Computed values

## H-H bond scission in adsorbed H2 to give 2 H* on Mo(110) precovered by 10.7 H nm⁻², slab area 1.12 × 10⁻¹⁴ cm² per cell
rev-vdW-DF2 results
remark: this method missed its lab check on clean surfaces' barriers; the top lies below the separated reactants or products
reverse reaction barrier with respect to separately adsorbed products: 1.09 eV
apparent activation energy relative to the gas-phase reactant: -0.19 eV
change in transition-state energy from the clean surface, with both energies relative to the gas: 0.15 eV